DFT results

| Compound | Symmetry | Theory | Remark | Mixing enthalpy (reference states: Ta and In, both in space group Im-3m) [meV per atom] |
|---|---|---|---|---|
| TaIn3 | P4/mmm, No. 123 | GGA-PBEsol | doubtful: the cell and its end members may not have kept one structure | 247.6 |
| Ta3In5 | Im-3m, No. 229 | GGA-PBEsol | doubtful: the cell and its end members may not have kept one structure | 388.7 |